Calculated properties

Ni10Co5O16 (space group R-3m, #166); r2SCAN+U; compression modulus: 198 GPa
Si3N4 (space group P6_3/m, #176); DFT-r2SCAN; mass per unit volume: 3.07 g/cm3; energy above the convex hull of competing phases: 68 meV per atom; energy of cohesion: 5.95 eV/atom; vs expt.: Si3N4 (hexagonal): cohesive energy = 5.93 eV per atom (atomization energy from thermochemical data at 298 K); Si3N4 (phase not stated): density = 3.2 g/cm³
BaPdPt2 (space group C2/m, #12); DFT-r2SCAN; net spin moment: 0.00 μB/atom
Co2BeAl (space group Fm-3m, #225), (110) surface plane; the study of adsorption in HSE06+D4 (starting from r2SCAN's structures); energy of adsorption of COOH from the D4-corrected HSE06 hybrid functional: -2.39 eV; energy of adsorption of HCOO from the D4-corrected HSE06 hybrid functional: -2.59 eV; E_ads(COOH) − E_ads(HCOO) (HSE06+D4): 0.20 eV
Na2CrGe8Te11 (space group P1), (1-13) surface; DFT-r2SCAN; surface energy γ: 0.22 J/m2
Zr2SnO6 (space group P4_2/mnm, #136); DFT-r2SCAN; cell volume per atom: 12.6 Å^3/atom
TaNb2O7F (space group Pmmn); DFT-r2SCAN; mass per unit volume: 5.23 g/cm3; energy above the convex hull of competing phases: 52 meV per atom; energy of cohesion: 6.76 eV/atom
Ni2Pt9CuZn3Al (space group Pmmm, #47), (011) surface plane; DFT-r2SCAN (remark: on the NiPt5ZnAl side of (011), O next to Al, H to Pt); r²SCAN barrier height ΔE‡ for dissociating adsorbed H2O: 0.51 eV; r²SCAN transition state energy for dissociative chemisorption of H2O: -0.11 eV
Ti3Ni12Al (space group Im-3m); DFT-r2SCAN; cell volume per atom: 11.3 Å^3/atom
CuV13Mo14O77 (space group R3, #146); r2SCAN+rVV10; mass per unit volume: 3.84 g/cm3; energy above the convex hull of competing phases: 130 meV per atom; energy of cohesion: 5.63 eV/atom
CuCo4Rh2Te12 (space group C2/m, #12); r2SCAN+rVV10; calculated energy gap: 0.00 eV
Sc3ZrAlSi2Te (space group Cmcm, #63); r2SCAN+rVV10; compression modulus: 78 GPa